Calculated properties

[r2SCAN+rVV10] bare (100) face of TiN, bis(ethylcyclopentadienyl)ruthenium adsorbed on a full inhibitor layer of benzaldehyde (bound by benzaldehyde → benzaldehyde*; 2.2 per nm²), less one molecule per cell,, 1.78 nm² cell: d_min(C_molecule–Ti_surface) = 2.74 Å, height of the precursor Ru atom above the topmost heavy atom of the undisturbed layer = 0.9 Å, net Bader charge of the adsorbed molecule = 0.00 e